Crystal & Space group & System & Theory & Result \\
\hline
MnS2 & P-3m1, #164 & - & rev-vdW-DF2 & net magnetic moment μ 0.94 Bohr magnetons per atom \\
ScTaNi4Ga2 & P-6m2, #187 & - & HSE & E_form -0.51 eV atom⁻¹ \\
W2Si3Ge & Amm2, #38 & - & BLYP & density of states N(E) averaged over approximately EF ± 0.2 eV 0.107 states/eV per atom \\
Be3Zn3S4Te2 & P3m1, #156 & +1.5% isotropic strain within the (0001) plane & HSE & lattice parameter a 3.880 angstrom; c-axis lattice parameter 18.62 angstrom; density 4.151 g/cm3; mean distance to the closest neighbouring atom 2.266 angstrom; shortest Zn nearest-neighbour distance 2.342 angstrom; distance from zinc to the furthest atom in its first coordination sphere 2.642 angstrom \\
Ru3CoCu6Al2 & Cm & +4.5% uniaxial strain along [010], other dimensions held & r²SCAN & net magnetic moment μ 0.24 Bohr magnetons per atom \\
HfNiGe & P4/nmm & - & GGA-PBEsol & atomic volume 15.2 A^3/atom \\
C6H2Cl4 & P21/c, #14 & - & rVV10 & effective mass of electrons 2.03 mₑ \\
In2Al2PAs3 & P3m1, #156 & - & r²SCAN & atomic volume 24.9 A^3/atom \\
LiAlSe2 & R3m & - & PBEsol+D3(BJ) & E_form -0.90 eV atom⁻¹ \\
In4Ga2AlP7 & R3m, #160 & - & PET-MAD-S 1.6 (machine-learned potential) & lowest optical-branch frequency at the BZ center (negative for an imaginary mode) 34.74 1/cm \\
Mo6SnSi & P4/mmm, #123 & - & GGA-PBEsol & elastic stiffness constant C33 298.1 GPa; elastic stiffness constant C44 101.1 GPa; ν (Hill average) 0.390; longitudinal wave speed cL in a polycrystal 5.701 km s⁻¹; S-wave velocity of the polycrystalline material 2.419 km s⁻¹; Debye temperature ΘD from the average sound velocity 327.2 K \\
Ti3O & R32, #155 & at p = 8 GPa & r²SCAN & relative volume change -4.348 % \\